1. francium sodium gallium chloride (Fr2NaGaCl6) (space group No. 225): DFT-r2SCAN calculated density 4.373 g/cm^3, mean nearest-neighbour distance 2.699 angstrom, length of lattice vector a 10.45 angstrom, average nearest-neighbor distance for chlorine atoms 2.393 angstrom
2. BaZnOSe (space group No. 63): DFT-r2SCAN calculated density 5.904 g/cm^3, mean nearest-neighbour distance 2.325 angstrom, length of lattice vector a 4.079 angstrom, b lattice parameter 13.26 angstrom, c-axis length 6.190 angstrom, mean bond length between the Se site and its 2 nearest neighbours 2.433 angstrom
3. Pt-Ni compound PtNi (space group No. 166): DFT-r2SCAN calculated density 15.74 g/cm^3, mean nearest-neighbour distance 2.629 angstrom, length of lattice vector a 2.703 angstrom, c-axis length 12.70 angstrom, mean bond length between the Ni site and its 12 nearest neighbours 2.666 angstrom
4. titanium vanadium carbide (Ti2VC2) (space group No. 166): DFT-r2SCAN calculated density 4.983 g/cm^3, mean nearest-neighbour distance 2.076 angstrom, length of lattice vector a 3.027 angstrom, c-axis length 21.51 angstrom, mean bond length between the Ti site and its 3 nearest neighbours 2.066 angstrom
5. vanadium copper carbide (V2Cu2C) (space group No. 166): DFT-r2SCAN calculated density 6.956 g/cm^3, mean nearest-neighbour distance 2.195 angstrom, length of lattice vector a 2.834 angstrom, c-axis length 24.80 angstrom, mean bond length between the Cu site and its 12 nearest neighbours 2.701 angstrom
6. cesium sodium mercury sulfide (CsNaHgS2) (space group No. 119): DFT-HSE06 calculated density 4.910 g/cm^3, mean nearest-neighbour distance 2.890 angstrom, length of lattice vector a 4.443 angstrom, c-axis length 14.41 angstrom, mean bond length between the S site and its 4 nearest neighbours 2.664 angstrom
7. MgZn3Ge2O8 (space group No. 8): DFT-r2SCAN calculated density 6.119 g/cm^3, mean nearest-neighbour distance 1.931 angstrom, length of lattice vector a 9.664 angstrom, b lattice parameter 2.861 angstrom, c-axis length 9.692 angstrom, conventional-cell β 90.24 degrees
8. Lu-Cu-Cd compound LuCuCd (space group No. 194): DFT-r2SCAN calculated density 9.782 g/cm^3, mean nearest-neighbour distance 2.791 angstrom, length of lattice vector a 4.560 angstrom, c-axis length 6.616 angstrom, mean bond length between the Cd site and its 10 nearest neighbours 2.986 angstrom
9. Zn-Ag compound ZnAg (space group No. 141): DFT-r2SCAN calculated density 9.219 g/cm^3, mean nearest-neighbour distance 2.695 angstrom, length of lattice vector a 3.811 angstrom, c-axis length 8.597 angstrom, mean bond length between the Zn site and its 12 nearest neighbours 2.813 angstrom
10. Ir-Rh-Al compound Ir4RhAl5 (space group No. 83): DFT-r2SCAN calculated density 12.51 g/cm^3, mean nearest-neighbour distance 2.583 angstrom, length of lattice vector a 6.694 angstrom, c-axis length 2.982 angstrom, mean bond length between the Ir site and its 8 nearest neighbours 2.593 angstrom
11. lanthanum iridium germanide (LaIr3Ge2) (space group No. 191): DFT-r2SCAN calculated density 13.47 g/cm^3, mean nearest-neighbour distance 2.639 angstrom, length of lattice vector a 5.666 angstrom, c-axis length 3.815 angstrom, mean bond length between the Ge site and its 6 nearest neighbours 2.513 angstrom
12. Ti2Pt2GeSn (space group No. 160): DFT-r2SCAN calculated density 10.05 g/cm^3, mean nearest-neighbour distance 2.580 angstrom, length of lattice vector a 4.286 angstrom, c-axis length 21.11 angstrom, mean bond length between the Sn site and its 4 nearest neighbours 2.663 angstrom
13. Hf2PbSiO8 (space group No. 35): DFT-r2SCAN calculated density 8.604 g/cm^3, mean nearest-neighbour distance 1.923 angstrom, length of lattice vector a 6.641 angstrom, b lattice parameter 6.682 angstrom, c-axis length 6.265 angstrom, mean bond length between the Pb site and its 6 nearest neighbours 2.164 angstrom
14. TeOH2 (space group No. 29): rVV10 calculated density 4.498 g/cm^3, mean nearest-neighbour distance 1.787 angstrom, length of lattice vector a 4.908 angstrom, b lattice parameter 6.656 angstrom, c-axis length 6.583 angstrom, H-site bond distance averaged over the first neighbor shell 1.744 angstrom
15. FePdNi4 (space group F-43m): DFT-PBEsol calculated density 9.524 g/cm^3, mean nearest-neighbour distance 2.437 angstrom, length of lattice vector a 6.518 angstrom, mean bond length between the Fe site and its 16 nearest neighbours 2.732 angstrom
16. Ag-Al compound AgAl5 (space group No. 12): DFT-r2SCAN calculated density 4.127 g/cm^3, mean nearest-neighbour distance 2.825 angstrom, length of lattice vector a 4.893 angstrom, b lattice parameter 8.510 angstrom, c-axis length 4.966 angstrom, conventional-cell β 109.1 degrees
17. AlGa3Te6 (space group P1): DFT-PBEsol calculated density 5.399 g/cm^3, mean nearest-neighbour distance 2.597 angstrom, length of lattice vector a 7.209 angstrom, b lattice parameter 7.213 angstrom, c-axis length 7.266 angstrom, mean nearest-neighbour (NN) distance of aluminum for a coordination number of 4 2.637 angstrom
18. Rb2TaNbO6 (space group R3m): DFT-PBEsol calculated density 6.780 g/cm^3, mean nearest-neighbour distance 2.099 angstrom, length of lattice vector a 5.718 angstrom, c-axis length 14.03 angstrom, mean bond length between the Rb site and its 12 nearest neighbours 2.862 angstrom
19. Mn6Bi3Se2S (space group C2/m): DFT-r2SCAN (remark: not the ground state) calculated density 7.264 g/cm^3, mean nearest-neighbour distance 2.711 angstrom, length of lattice vector a 6.687 angstrom, b lattice parameter 11.58 angstrom, c-axis length 7.126 angstrom, conventional-cell β 108.2 degrees
20. Sc-Pd-Ag compound ScPd2Ag (space group No. 123): DFT-r2SCAN calculated density 9.347 g/cm^3, mean nearest-neighbour distance 2.808 angstrom, length of lattice vector a 4.135 angstrom, c-axis length 3.800 angstrom, mean bond length between the Ag site and its 12 nearest neighbours 2.846 angstrom
21. gold gallium telluride (AuGaTe2) (space group No. 156): r2SCAN+rVV10 calculated density 7.572 g/cm^3, mean nearest-neighbour distance 2.577 angstrom, length of lattice vector a 4.075 angstrom, c-axis length 15.91 angstrom, mean bond length between the Au site and its 4 nearest neighbours 2.676 angstrom
22. Hf-Ag-Au compound HfAg2Au (space group No. 139): DFT-PBEsol calculated density 14.03 g/cm^3, mean nearest-neighbour distance 2.903 angstrom, length of lattice vector a 4.154 angstrom, c-axis length 8.112 angstrom, mean bond length between the Hf site and its 12 nearest neighbours 2.914 angstrom
23. Pt5Ge (space group C2/m): DFT-PBEsol calculated density 19.24 g/cm^3, mean nearest-neighbour distance 2.572 angstrom, length of lattice vector a 8.753 angstrom, b lattice parameter 4.099 angstrom, c-axis length 5.515 angstrom, conventional-cell β 113.9 degrees
24. Ta2W4Ti (space group R-3m): DFT-r2SCAN calculated density 16.53 g/cm^3, mean nearest-neighbour distance 2.729 angstrom, length of lattice vector a 4.556 angstrom, c-axis length 19.19 angstrom, mean bond length between the Ti site and its 8 nearest neighbours 2.775 angstrom